Computed values

oxygen vacancy in amorphous InGaZnO₄ (cooling rate 3 K/ps), EF − E_CBM = 0, Δμ = 0 with respect to ½O₂ by HISS (remark: a learned potential made the glass; not checked against measurements) => standard deviation across samples of the minimum formation energy over all sites, charge +2 0.16 eV, standard deviation across samples of the minimum formation energy over all sites, charge 0 0.22 eV